Computed values

We ran r²SCAN, with independent particles on ScIr3H [Pm-3m] and found that its film's extinction coefficient k at 365 nm is 3.73 and its film's refractive index n at 365 nm is 3.69.
We ran r²SCAN, with independent particles on Ta2B [P42/mnm] and found that its film's extinction coefficient k at 365 nm is 2.40 and its film's refractive index n at 365 nm is 3.00.